Simulation summary

crystal  system  method  remark  result
isolated neutral Cl–Tl diatomic system  sign convention: + for a positive Tl end, state: lowest found  scalar-relativistic r2SCAN  -  net electric dipole at a pair distance of 2.2 Å 2.23 D
Ti substituted at the Mo position in non-crystalline MoN  average over sites  r2SCAN  not checked against measurements; a learned potential made the glass; sites were chosen for an easy hop of the host's atom  E_m into a neighbouring V_Mo 1.02 eV